First-principles data

Q: What does ωB97X-D3(BJ) give for gaseous SnH3Cl?
A: The total dipole moment is 2.55 D.

Q: What does RPBE on rescaled r2SCAN geometries give for P trapped at a vacancy of Rh in RhAl (Pm-3m) (remark: not checked against measurements; the small cell strains the interstitial, raising its energy)?
A: The log₁₀(N_vac/N_host) for a trapped P fraction of 0.5 at T = 100 °C is -48.2, the log₁₀(N_vac/N_host) for a trapped P fraction of 0.5 at T = 400 °C is -26.8 and the log₁₀(N_vac/N_host) for a trapped P fraction of 0.5 at T = 800 °C is -16.9.

Q: What does HSE06 give for Va_O in rutile (O2Ti) (net magnetization 0 μB (q = +2), 1 μB (q = +1)) (remark: depends on the cell's size; such values missed their lab check)?
A: The Franck–Condon relaxation energy in charge state +2 after a vertical transition from charge state +1 is 0.91 eV, the Huang–Rhys factor in charge state +2, starting from the geometry of charge state +1 is 18, the ħω_eff, charge state q = +2, along the +2/+1 configuration coordinate is 43 meV and the ħω_eff, charge state q = +1, along the +2/+1 configuration coordinate is 38 meV.

Task: estimate the transition-state theory on HSE06-D3(BJ)//r2SCAN+rVV10 with a ωB97M-V cluster correction result for the etch step (*Ge)SiH2F + HF(g) + H2O(g) → *GeH + H2O(g) + SiH2F2(g) (HF breaking the last Si-Ge back bond, with H2O as the proton's relay) on Ge(111) surface with each topmost Ge atom bonded to one H atom (periodic slab with a lateral area of 1.25 nm²) (remark: r2SCAN+rVV10 missed its lab check on barriers).
Answer: log10(k/s⁻¹) for barrier crossing from the adsorbed state at 25 °C -3.2, log10(k/s⁻¹) for barrier crossing from the adsorbed state at 250 °C 2.4 and log10(k/s⁻¹) for barrier crossing from the adsorbed state at 600 °C 5.3

Task: estimate the LAK on r2SCAN geometries result for a Ga atom (bonded to 5 O; to 4 O without the defect; 3.58 Å from the defect) at an O vacancy (charge +2; the missing O was bonded to 2 Ga and 1 Zn; nearest metals Ga at 1.9 Å, Ga at 2.2 Å, Zn at 2.5 Å, Ga at 3.4 Å and Ga at 3.5 Å) in Ga-Zn-O in the amorphous phase (Ga:Zn at. ratio 2:1) (remark: such values missed their lab check; a learned potential made the glass).
Answer: NQCC C_Q for Ga-71 -16.2 MHz

Task: estimate the r2SCAN+rVV10 result for Ti substituting for Al at the coincidence interface of Al3Sc(111) with two sheets of graphene (one solute atom per 0.87 nm², matched at 3:16 surface cells, rotated by 30°, graphene strained by 1.8% and 1.8%) (remark: the same calculation in r2SCAN missed its lab check; an idealized interface, with no sites tried inside the graphene).
Answer: change in Griffith work of interfacial separation per solute atom (Rice-Wang, negative if embrittling), solute on the Al3Sc fracture surface 0.03 eV and solute-induced change in the work of separation per unit area, with the solute left on the Al3Sc fracture surface 0.01 J m⁻²

Q: What does PBEsol on r2SCAN+rVV10 geometries give for an unsupported (001) nanosheet comprising 6 cationic layers of orthorhombic Pca21-ZrO2 (polarization along c, per 27 Å² cell: 2 H2O on each side, 1 H⁺ removed from the positive side and added to the negative side) (remark: not checked against measurements; rough, as the bare film leaves this phase)?
A: The E_ads(H2O) per cell vs. the bare slab (negative = favourable) is -5.537 eV.

Task: estimate the r2SCAN result for Y on Zr's site next to a vacancy of O in HfZrO4 (Pc) (on the O site with 1 Hf + 2 Zr neighbours at a mean 2.11 Å, net spin 0 μB at charge -1 and 1 μB at charge -2, in a metastable form at charge -1) (remark: one charge is never the lowest (negative U); the pair isn't bound at some charges; the host also self-traps holes; such energies were too low in their lab check).
Answer: vertical emission energy for radiative hole capture at charge state -2 3.66 eV

Q: What does PBE0-D3(BJ)/SMD//B3LYP-D4 give for the aqueous etch step in which F⁻ breaks the Si-O bond of Si(OH)3-OH (4 additional explicit water molecules, 1 M etchant, associative mechanism) (remark: this method missed its lab check)?
A: The ΔG of the reactant complex vs. separated reactants (25 °C) is -1.4 kJ/mol, the ΔG‡(TS1) vs. separated reactants (Si–F formation, 25 °C) is 37.7 kJ/mol, the ΔG(separated reactants → intermediate adduct) at 25 °C is 27.5 kJ/mol, the G(TS2) − G(separated reactants) for Si–O bond breaking with H transfer at 25 °C is 68.8 kJ/mol and the relative free energy of the product complex (PC) at 25 °C, with the sum of the isolated reactants set to zero is 16.9 kJ/mol.

Q: What does RPBE//r2SCAN+rVV10 give for the removal of one surface atom as AgH(g) on H-covered Ag(111) at a coverage of 10.4 H atoms/nm², starting from the clean surface (lateral cell area of 0.86 nm²) (remark: not checked against measurements; an upper bound)?
A: The E_removal (easiest site found, any ligands from the surface) is 1.91 eV.

Task: estimate the r2SCAN+rVV10 result for dicobalt hexacarbonyl tert-butylacetylene adsorbed on bare TiN(111), ending in Ti (molecular adsorption, coverage 0.68 nm⁻²) (remark: partly dissociated, with a bond stretched by over 18%; may include a change of the slab's magnetic state; the slab's magnetism is unchecked; the slab's magnetism is probably much exaggerated; at best metastable, as a reacted form is lower in r2SCAN+rVV10).
Answer: maximum adsorption-induced Co–Co bond length change 0.192 Å

Task: estimate the HSE06 result for the Zn_Si-Zn_Si associate in Si (energetically preferred configuration in each charge state) (remark: the spin is unsure).
Answer: relaxation volume in charge state 0 6.9 Å^3, formation energy sensitivity to equibiaxial tensile strain in the (001) plane for the defect with charge 0, ∂E_form/∂ε -53 meV/%, strain sensitivity of the defect formation energy under [110] uniaxial tensile stress, signed minimum over orientations (q = 0) -59 meV/% and strain sensitivity of the defect formation energy under [110] uniaxial tensile stress, signed maximum over orientations (q = 0) 10 meV/%

Q: What does r2SCAN+rVV10 give for nitrogen-doped polar orthorhombic HfO2 (space group Pca2_1), N on 3.12% of anion sites, compensating V_O on 1.56% of O sites ((001)-oriented film, -2% biaxial strain, Hf32O61N2 supercell)?
A: The mass density ρ is 10.782 g/cm^3 and the ω_eff of the polar phonons is 333 1/cm.

Task: estimate the PBEsol result for the band of the rock of CH3 bonded to C (the higher in wavenumber of 2 such; one mode per cell) at the reacting site after the step Pt(MeCp)Me3 → Pt(MeCp)Me2* + Me* on Ru(0001) surface with a (2×2) overlayer of O in hcp hollows at 0.25 ML coverage (lateral cell size 1.0 nm²) (remark: such values missed their lab check in r2SCAN+rVV10; the product may have lower forms).
Answer: harmonic frequency ω 988 1/cm

Task: estimate the r2SCAN result for the O_As-Mg_Ga associate in AsGa (charge -2, Cs symmetry, local vibrational mode: the highest of 3).
Answer: change in harmonic vibrational frequency upon ¹⁸O labeling of the ¹⁶O atom of the defect -27.5 1/cm

Task: estimate the r2SCAN-D4//ωB97X-D3(BJ) result for the gas-phase protolysis Pt(CH3O)(CH3)2Cp + CH3OH → Pt(CH3O)2(CH3)Cp + CH4 (remark: the same calculation in ωB97M-V missed its lab check on transition metals' reaction enthalpies).
Answer: H(products) − H(reactants) at 298 K 15.5 kJ/mol

Q: What does r2SCAN on HSE06 geometries give for Sn on Hf's site next to interstitial O in monoclinic HfO2 (P21/c) (charge +1, spin 1/2, about C1 symmetry, nucleus: O with 3 Hf at 2.03 to 2.11 Å, 4.65 Å from the atom with the most spin)?
A: The electric quadrupole interaction constant eQV_zz/h of O-17 is -0.64 MHz and the site spin magnetisation (Voronoi-cell integration) is 0.021 electrons.

Task: estimate the LAK on r2SCAN geometries result for an O atom (bonded to 2 In and 2 Ga; to 2 In and 1 Ga without the defect; 2.80 Å from the defect) at an O vacancy holding two H (charge 0; as two H on metals; the missing O was bonded to 2 Ga and 1 Zn; nearest metals Ga at 1.7 Å, Zn at 2.6 Å, Ga at 2.6 Å, Ga at 3.1 Å and Ga at 3.1 Å) in a-InGaZnO (In:Ga:Zn = 1:2:1) (remark: such values missed their lab check; a learned potential made the glass; includes a lasting rearrangement of the glass).
Answer: ¹⁷O quadrupole coupling C_Q (eQV_zz/h) 2.41 MHz

Q: What does rev-vdW-DF2 give for the reaction Cu(P(CH3)3)(Cp)* → Cu(Cp)* + P(CH3)3* on Al-terminated θ-CuAl2(001) precovered with 3.3 (Cp) per nm² (simulation cell of 1.83 nm² in the surface plane) (remark: this method missed its lab check on clean surfaces' barriers; the barrier may be far too high, as the path may not begin at the reactant's lowest pose; the layer rearranges into a higher form than its reference, and a lower one may exist; the search may have missed a lower arrangement of the layer; it binds differently on the clean surface)?
A: The transition-state destabilization relative to the clean surface, both energies referenced to the gas (positive = less stable) is 2.00 eV.

Task: estimate the rev-vdW-DF2//r2SCAN+rVV10 result for the reaction O(surface) + Cl2(g) → 2 Cl(surface) + 1/2 O2(g) on surface obtained from bare rutile GeO2(110) by removing 3.7 O per nm² and incorporating 2 Cl for every O lost (lateral cell area of 1.07 nm²) (remark: not checked against measurements; sensitive to the slab's thickness).
Answer: integral reaction energy at this coverage, averaged from zero coverage 0.05 eV

Q: What does r2SCAN ΔSCF on r2SCAN+rVV10 geometries give for an O atom (in C2H6GaO; bonded to H and Ga, and to Ga of the surface; accepting an H bond from O) of the adsorbed product of the step O-GaEt2* + H2O → O-GaEt(OH)* + C2H6 (earlier: GaEt3 binds at O-H and loses Et as C2H6) on hydroxylated β-Ga2O3(010), with 5.8 terminal OH and 5.8 bridging OH per nm² (coverage 0.73 per nm²) (remark: its lab check passed, but had no case like this; the product may have lower forms)?
A: The O 1s binding energy (referenced to the vacuum level of the adsorbate-free surface, calibrated to one measured line) is 537.25 eV, the O 1s core-level shift with respect to the substrate line is 1.51 eV, the initial-state O 1s chemical shift referenced to the substrate signal is 0.62 eV and the O 1s XPS shift due to final-state effects, measured from the substrate's own peak is 0.89 eV.

Q: What does r2SCAN+rVV10 give for the reaction Si-O + HBr → Si-Br + H-O of one molecule with one Si-O bond in Si42C10O64 model of amorphous silicon oxycarbide containing 9 at.% carbon and no hydrogen (at one 1.68 Å bond picked for a low transition state, with the attacked Si bonded to 3 O and 1 C, and the leaving O to 2 Si at an angle of 125° to the bond, before the molecule comes) (remark: the glass is a bond-switching model)?
A: The net Bader charge of the silicon atom under attack is 3.14 e and the net Bader charge on the departing O is -1.61 e.

Task: estimate the PW6B95-D3(BJ)//ωB97X-D3(BJ) result for the gas-phase insertion Pt(CH3)3Cp + SiHCl → Pt(SiHClCH3)(CH3)2Cp (remark: the same calculation in ωB97M-V missed its lab check on activation energies).
Answer: enthalpy barrier at 298 K with respect to the free reactants on the singlet potential energy surface 0.2 kJ/mol

Q: What does HSE06-D3(BJ)//r2SCAN+rVV10 give for the reaction C-H* + ZnEt2 → C-ZnEt* + C2H6 (ligand exchange on a hydrogen-ended surface) on diamond(111), with one H on each top C atom (0.88 nm² cell) (remark: not checked against measurements)?
A: The adsorption energy of the reactant before it reacts (negative values mean binding) is -0.53 eV, the E_rxn (separated products vs. separated reactants) is -0.24 eV, the reaction energy excluding product desorption (separated reactants to adsorbed products) is -0.50 eV and the desorption energy of the gas-phase product is 0.26 eV.